Within DD-r²SCANH with spin-orbit coupling, Tl₂TeCl₆ (Fm-3m, No. 225) is found to have a computed band gap of 3.72 eV.
Cu2Mg2Se2S (R3m) was studied in HSEsol, where its computed band gap equals 2.12 eV.
Within HSE, HgCl (Cmcm, No. 63) is found to have a computed band gap of 3.34 eV. In the lab, HgCl (I4/mmm) shows a band gap of 3.5 eV.
antiperovskite Mg₃AsN (Pm-3m, No. 221) was studied in HSEsol, where its computed band gap equals 2.29 eV.